Calculated properties

Task: estimate the PBE0-D3(BJ)/SMD//B3LYP-D4 with no outer waters result for the aqueous conversion of [Ni(C7H4O3)(H2O)4] (octahedral, triplet, ligand bound by 1 carboxyl O and 1 phenolic O) to [Ni(C7H4O3)(H2O)3] (square pyramidal, triplet, ligand bound by 1 carboxyl O and 1 phenolic O) (balanced by liquid water; ligand, in any protonation state: salicylate) (remark: not checked against measurements).
Answer: Gibbs energy change under standard-state conditions at 25 °C 12.8 kJ mol⁻¹

Task: estimate the r²SCAN-D4/SMD//B3LYP-D4 with no outer waters result for the aqueous conversion of [CoF3(H2O)3] (octahedral, singlet) to [CoF3(H2O)3] (octahedral, quintet) (remark: not checked against measurements).
Answer: Gibbs energy change under standard-state conditions at 25 °C -19.1 kJ mol⁻¹

Q: What does ωB97M-V/SMD//B3LYP-D4 with 12 explicit outer waters and a learned potential's vibrations give for the aqueous conversion of [Zr(OH)2(H2O)6]²⁺ (dodecahedral, singlet) to [Zr(OH)2(H2O)5]²⁺ (capped trigonal prismatic, singlet) (balanced by liquid water) (remark: not checked against measurements; unsure by about 10 kJ/mol)?
A: The Gibbs energy change under standard-state conditions at 25 °C is 5.0 kJ mol⁻¹.

Task: estimate the ωB97M-V/SMD//B3LYP-D4 with no outer waters result for the aqueous conversion of [Ni(H3SiO4)2(H2O)4] (octahedral, triplet, ligand bound by 1 O and 1 OH, protonated at O ×5 and coordinated O) to [Ni(H3SiO4)2(H2O)3] (square pyramidal, triplet, ligand bound by 2 O, protonated at O ×6) (balanced by liquid water; ligand, in any protonation state: silicate) (remark: not checked against measurements).
Answer: Gibbs energy change under standard-state conditions at 25 °C 12.6 kJ mol⁻¹

Task: estimate the LC-ωPBE-D3(BJ)/SMD//B3LYP-D4 with no outer waters result for the aqueous conversion of [Cu(NH3)(OH)(H2O)3]⁺ (square pyramidal, doublet) to [Cu(NH3)(OH)(H2O)4]⁺ (octahedral, doublet) (balanced by liquid water) (remark: not checked against measurements).
Answer: Gibbs energy change under standard-state conditions at 25 °C 13.4 kJ mol⁻¹

Q: What does PBE0-D3(BJ)/SMD//B3LYP-D4 with no outer waters give for the aqueous conversion of [In(C2H4NO2)2(H2O)2]⁺ (octahedral, singlet, ligand bound by 2 amine N and 2 carboxyl O) to [In(C2H4NO2)(C2H5NO2)(OH)(H2O)2]⁺ (octahedral, singlet, ligand bound by 1 amine N and 2 carboxyl O, protonated at amine N) (balanced by liquid water; ligand, in any protonation state: glycinate) (remark: not checked against measurements)?
A: The Gibbs energy change under standard-state conditions at 25 °C is 21.2 kJ mol⁻¹.

Q: What does LC-ωPBE-D3(BJ)/SMD//B3LYP-D4 with no outer waters give for the aqueous conversion of [Sb(C6H6O7)(OH)] (distorted seesaw, singlet, ligand bound by 1 alcohol O and 2 carboxyl O, protonated at carboxyl O ×2) to [Sb(C6H6O7)(OH)(H2O)] (seesaw, singlet, ligand bound by 1 alcohol O and 1 carboxyl O, protonated at carboxyl O ×2) (balanced by liquid water; ligand, in any protonation state: citrate) (remark: not checked against measurements)?
A: The Gibbs energy change under standard-state conditions at 25 °C is 15.9 kJ mol⁻¹.

Task: estimate the LC-ωPBE-D3(BJ)/SMD//B3LYP-D4 with no outer waters result for the aqueous conversion of [MoO3Cl2(H2O)]²⁻ (distorted octahedral, singlet) to [MoO3Cl2]²⁻ (trigonal bipyramidal, singlet) (balanced by liquid water) (remark: not checked against measurements).
Answer: Gibbs energy change under standard-state conditions at 25 °C -9.2 kJ mol⁻¹

Q: What does ωB97M-V/SMD//B3LYP-D4 with no outer waters give for the aqueous conversion of [W(OH)2(H2O)4]²⁺ (octahedral, triplet) to [WO(H2O)5]²⁺ (octahedral, singlet) (balanced by liquid water) (remark: not checked against measurements)?
A: The Gibbs energy change under standard-state conditions at 25 °C is -9.2 kJ mol⁻¹.

Task: estimate the PBE0-D3(BJ)/SMD//B3LYP-D4 with no outer waters result for the aqueous conversion of [RuO3(OH)(H2O)]⁻ (trigonal bipyramidal, triplet) to [RuO2(OH)3]⁻ (trigonal bipyramidal, singlet) (balanced by liquid water) (remark: not checked against measurements).
Answer: Gibbs energy change under standard-state conditions at 25 °C 17.3 kJ mol⁻¹

Task: estimate the LC-ωPBE-D3(BJ)/SMD//B3LYP-D4 with no outer waters result for the aqueous conversion of [In(C7H6N2)(OH)(H2O)4]²⁺ (octahedral, singlet, ligand bound by 1 ring N, protonated at ring N) to [In(C7H6N2)(OH)(H2O)5]²⁺ (pentagonal bipyramidal, singlet, ligand bound by 1 ring N, protonated at ring N) (balanced by liquid water; ligand, in any protonation state: benzimidazole) (remark: not checked against measurements).
Answer: Gibbs energy change under standard-state conditions at 25 °C 24.5 kJ mol⁻¹

Task: estimate the PBE0-D3(BJ)/SMD//B3LYP-D4 with no outer waters result for the aqueous conversion of [Zn(C3H4N2)(OH)(H2O)3]⁺ (trigonal bipyramidal, singlet, ligand bound by 1 ring N, protonated at ring N) to [Zn(C3H3N2)(H2O)5]⁺ (octahedral, singlet, ligand bound by 1 ring N) (balanced by liquid water; ligand, in any protonation state: pyrazole) (remark: not checked against measurements).
Answer: Gibbs energy change under standard-state conditions at 25 °C 9.3 kJ mol⁻¹